Computed values

When La2Cl3Br3 (P-6) is calculated with PET-MAD-S 1.6 (machine-learned potential), the second-order elastic constant C44 is 24.90 GPa.
We ran MACE-MPA-0 (machine-learned potential) on ordered MgGe0.5Si0.5O3 (#146) and found that its second-order elastic constant C44 is 85.21 GPa, its ν_H is 0.250, its longitudinal wave velocity of the polycrystalline aggregate is 8.613 km s⁻¹, its polycrystalline transverse sound velocity is 4.976 km s⁻¹ and its Θ_D (elastic) is 775.1 K.